Computed values

formula & system & functional & remark & result \\
\hline
pristine TiN(100) & reaction MoCl5 → MoCl5* (between the inhibitors) at a full inhibitor layer of 1,2-ethanedithiol (bound by ethanedithiol → C2H5S2* + ½ H2; 3.4 per nm²), A = 1.78 nm² per cell & r2SCAN+rVV10 & not checked against measurements; other bonds change too; the inhibitors move aside, over an unknown barrier; the reference layer relaxed to a lower form & ΔE_rxn (separated reactants → adsorbed products) -3.02 eV \\
amorphous HfO2 with 6.7 OH per nm² & H2O adsorbed on a full inhibitor layer of CF3COOH (bound by CF3COOH + OH* → C2O2F3* + H2O; 4.2 per nm²), 1.19 nm² cell & transition-state theory on ωB97M-V//r2SCAN+rVV10 & r2SCAN+rVV10 missed its lab check on layers' densities and losses; one patch of a glass that a learned potential made & Arrhenius E_des for intact molecular desorption at 250 °C 1.18 eV; log10[k_des,mol (s⁻¹)] at 150 °C 2.5; log10[k_des,mol (s⁻¹)] at 250 °C 5.2; log10[k_des,mol (s⁻¹)] at 350 °C 7.0; log10[k_des,mol (s⁻¹)] at 450 °C 8.3 \\
bare W(110) & reaction Zr(NMe2)4 → C8H23N4Zr* + H* (by C-H scission; Zr(NMe2)4 = tetrakis(dimethylamido)zirconium) at a full inhibitor layer of butanethiol (bound by BuSH → C4H9S* + ½ H2; 6.1 per nm²), 1.48 nm² cell, gas at 10 Pa & transition-state theory on r2SCAN+rVV10 & not checked against measurements; from a constrained structure, not a true saddle; the final products' energy is unknown; with estimated vibrations & log10 of the net rate per site in s⁻¹ at 150 °C, ignoring competing reactions -82.7; log10 of the net rate per site in s⁻¹ at 250 °C, ignoring competing reactions -68.2; log10 of the net rate per site in s⁻¹ at 350 °C, ignoring competing reactions -58.4 \\
Ru(0001) (clean surface) & reaction Hf(NMe2)4 → C8H23HfN4* + H* (by C-H scission; Hf(NMe2)4 = tetrakis(dimethylamido)hafnium) at a full inhibitor layer of butyl(dimethylamino)dimethylsilane (bound by SiMe2(nBu)(NMe2) → SiC8H20N* + ½ H2; 1.9 per nm²), less one molecule per cell,, A = 1.57 nm² per cell & optB88-vdW//r2SCAN+rVV10 & not checked against measurements; no path to this product was searched; the inhibitors move aside, over an unknown barrier & ΔE_rxn (separated reactants → adsorbed products) -2.30 eV \\
amorphous SiO2 with a methylated surface, used as a model of SiOCH, having 2.8 Si-CH3 and 1.4 OH per square nanometer & reaction O-H* + Mn(EtCp)2 → O-Mn(EtCp)* + EtCpH (Mn(EtCp)2 = bis(ethylcyclopentadienyl)manganese), A = 1.45 nm² per cell & rev-vdW-DF2//r2SCAN+rVV10 & r2SCAN+rVV10 missed its lab check on barriers; includes a change of spin, on which the methods differ by about 1 eV; one patch of a glass that a learned potential made; the slab may have a lower form & reaction barrier from the adsorbed state 1.40 eV \\
Cu(111) (clean surface) & reaction HfCp(OMe)3 → Hf(C5H5)(OMe)2* + OMe* (HfCp(OMe)3 = (cyclopentadienyl)trimethoxohafnium) at a full inhibitor layer of acetylacetone (enol) (bound by Hacac → C5H7O2* + ½ H2; 2.7 per nm²), less one molecule per cell,, A = 1.48 nm² per cell & r2SCAN+rVV10 & the inhibitors move aside, over an unknown barrier & transition-state Bader charge of the reacting Cu atom 0.20 e; transition-state Bader charge of the reacting Hf atom 2.30 e; transition-state Bader charge of the reacting O atom -1.17 e \\